First-principles data

When Ag<sub>3</sub>Ni<sub>3</sub>Sn<sub>2</sub> (Pmm2, #25) (under biaxial strain of +1% in the (010) plane, other dimensions fixed) is calculated with DFT (PBE), the calculated bandgap energy is 0.00 eV.
We ran DFT (PBE) on C<sub>2</sub>NaO<sub>6</sub>Y (C2, #5) (-1.6% axial strain in the [100] direction) and found that its longest Na bond length in the first coordination shell is 2.595 Å and its mean transverse strain ε<sub>trans</sub> is 0.382 %.